First-principles data

trigonal Cd2HgZnTe4 in P3m1, Bi_Te defect (next to 3 Hg and 1 Zn), 1-in-16 replacement by DFT (LDA) (remark: doubtful) → cell spin magnetic moment 0.401 μ_B, largest on-site spin moment 0.140 μ_B
trigonal Cd4Hg2S3Se3 in P3m1, Ga_Hg defect (next to 4 S), 16.7% Ga substitution by DFT-PBEsol (remark: doubtful: the moment doesn't fit the electron count, so bands are partly filled on this k-mesh) → cell spin magnetic moment 0.534 μ_B, largest on-site spin moment 0.052 μ_B
cubic hafnium(IV) silicate (HfSiO4) in F-43m, In_Si defect, 1-in-4 replacement by rSCAN → cell spin magnetic moment 1 μ_B, largest on-site spin moment 0.095 μ_B
spinel sodium wolframate, vanadium substituting for W, 1-in-4 replacement by DFT (r2SCAN) → cell spin magnetic moment 1 μ_B, largest on-site spin moment 0.243 μ_B